Calculated properties

| Compound | System | Theory | Remark | Added-H formation energy with H₂ at 0 K as reference, no corrections [eV] |
|---|---|---|---|---|
| shorted metal-ferroelectric-metal structure of Pca2_1 Hf₀.₅Zr₀.₅O₂(001) with Ti-terminated TiN(111) as top and bottom electrodes | 8 cation planes thick, ordered alloy, rock-salt TiN strained to fit the film, abrupt single-domain model, polarization counted from cubic fluorite, polarized from bottom to top, with one added H atom in the top electrode, one per 79 Å², neutral cell | PBEsol on r²SCAN+rVV10 geometries | not checked against measurements; the film became distorted at an interface | 1.90 |